Simulation summary

## C6 Nb2 Ta3 Ti1 (P1̄, no. 2), neutral C vacancy defect (VC) (next to 2 Nb, 3 Ta and 1 Ti), 24-atom supercell, referenced to the pure elements
r2SCAN+SOC results
remark: doubtful: it includes the strain energy of another functional's geometry
formation energy: 0.67 eV

## As3 Ga1 In3 Sb1 (Pmm2, no. 25), neutral In vacancy defect (VIn) (next to 3 As and 1 Sb), 32-atom supercell, referenced to the pure elements
DFT-r2SCAN results
formation energy: 2.37 eV

## S4 Se4 V1 W3 (P3m1, no. 156), neutral Se antisite on the S site (Se_S) (site 3 of 4), 36-atom supercell, referenced to the pure elements
HSE06+D3(BJ) results
remark: doubtful: it includes the strain energy of another functional's geometry
formation energy: 0.43 eV

## Ti4MoCu3 (P4/mmm), neutral Mo vacancy, 32-atom cell, from the pure elements
DFT-PBEsol results
formation energy: 2.03 eV

## Ti6RuCu5 (P4mm), neutral Ti vacancy (site 6 of 6), 48-atom cell, from the pure elements
vdW-DF2 results
remark: doubtful: it includes the strain energy of another functional's geometry
formation energy: 1.41 eV

## TaW3SSe7 (Cm), neutral Se vacancy (site 3 of 7), 24-atom cell, from the pure elements
HSE06+D3(BJ) results
remark: doubtful: it includes the strain energy of another functional's geometry
formation energy: 3.08 eV

## Ag1 Cu1 Ge1 Hg1 Se4 (I4̄, no. 82), neutral Se vacancy defect (VSe), 32-atom supercell, referenced to the pure elements
SG4 results
remark: doubtful: it includes the strain energy of another functional's geometry
formation energy: 1.64 eV

## CaLaSe2 (I41/amd), neutral Ca vacancy, 32-atom cell, from the pure elements
DFT (LDA) results
remark: doubtful: it includes the strain energy of another functional's geometry
formation energy: 2.44 eV

## Ga2 Rh1 Sc3 (P4/mmm, no. 123), neutral Sc antisite on the Rh site (ScRh), 24-atom supercell, referenced to the pure elements
r2SCAN+SOC results
remark: doubtful: it includes the strain energy of another functional's geometry
formation energy: 3.01 eV

## Al1 Hf1 Ir2 Sr1 (I4̄m2, no. 119), neutral Sr vacancy defect (VSr), 25-atom supercell, referenced to the pure elements
DFT-r2SCAN results
formation energy: 3.35 eV

## Al3 Co2 Pd1 Zr3 (P31m, no. 157), neutral Pd antisite on the Zr site (PdZr), 27-atom supercell, referenced to the pure elements
DFT-r2SCAN results
formation energy: 1.36 eV

## Sc10As3Se3 (P-62m), neutral As-on-Sc antisite (5-fold site), 32-atom cell, from the pure elements
PET-OMat-S (machine-learned potential) results
formation energy: -0.18 eV